Computed values

Task: estimate the rev-vdW-DF2 result for Sn2Ge2SeS2Te (Pm).
Answer: energy of mixing from Sn2Ge2Se3Te and Sn2Ge2S3Te in the Pm structure 1.370 meV/atom and hole mass (harmonic mean over directions) 0.642 m_e